First-principles data

lithium cobalt selenide LiCoSe₂ in P3̄m1 by Boltzmann equation in r²SCAN → lattice thermal conductivity (κxx + κyy + κzz)/3 at 300 K in r2SCAN 8.56 W/m·K